First-principles data

Q: What does PBEsol ΔSCF on r2SCAN+rVV10 geometries give for an O atom (in C3H8AlO2; bonded to C and Al; accepting an H bond from O) of the adsorbed product of the step O-AlMe(OiPr)* + H2O → O-Al(OH)(OiPr)* + CH4 (earlier: AlMe2(OiPr) monomer binds at O-H and loses Me as CH4) on (101) surface of α-cristobalite SiO$_{2}$ with a single-silanol density of 4.9 nm⁻² (at a coverage of 0.61/nm²) (remark: its lab check passed, but had no case like this; the product may have lower forms)?
A: The E$_{B}$(O 1s) (adsorbate-free surface E$_{vac}$ = 0, calibrated to one experimental line) is 536.97 eV and the oxygen 1s core-electron binding energy shift (ΔCEBE) from the same level in the substrate is -0.97 eV.

Q: What does PBEsol ΔSCF on r2SCAN+rVV10 geometries give for a surface O atom (bonded to H and 3 Al; 0.1 Å below the adsorbate-free surface's top heavy atom) beside reacted H2Se (split into HSe (on Al) and H (on O)) on bare α-Al2O3(0001) (coverage 0.73 per nm²) (remark: its lab check passed, but had no case like this; other products may be lower)?
A: The E$_{B}$(O 1s) (adsorbate-free surface E$_{vac}$ = 0, calibrated to one experimental line) is 537.77 eV and the oxygen 1s core-electron binding energy shift (ΔCEBE) from the same level in the substrate is 2.31 eV.

Task: estimate the HSE06 ΔSCF on r2SCAN+rVV10 geometries result for a surface O atom (bonded to H and 3 Hf; 1.1 Å below the adsorbate-free surface's top heavy atom) beside intact adsorbed acetylacetone (enol) on hydroxylated monoclinic HfO$_{2}$($\bar{1}$11) surface (2.3 terminal OH/nm², 2.3 bridging OH/nm²) (at a coverage of 0.76/nm²) (remark: its lab check passed, but had no case like this; at best metastable, as a reacted form is lower; a bond of the surface opens).
Answer: E$_{B}$(O 1s) (adsorbate-free surface E$_{vac}$ = 0, calibrated to one experimental line) 537.40 eV and oxygen 1s core-electron binding energy shift (ΔCEBE) from the same level in the substrate 2.21 eV

Task: estimate the PBEsol ΔSCF on r2SCAN+rVV10 geometries result for a surface O atom (bonded to 2 Zn, and to Al of the adsorbate; 1.5 Å below the adsorbate-free surface's top heavy atom) beside the adsorbed product of the step AlMe2* → AlMe* + Me* (earlier: AlMe3 monomer dissociates at its bond to Me) on clean amorphous InGaZnO$_{4}$ surface (at a coverage of 0.86/nm²) (remark: its lab check passed, but had no case like this; one small patch, and a learned potential made the glass; the product may have lower forms).
Answer: E$_{B}$(O 1s) (adsorbate-free surface E$_{vac}$ = 0, calibrated to one experimental line) 536.47 eV and oxygen 1s core-electron binding energy shift (ΔCEBE) from the same level in the substrate 0.38 eV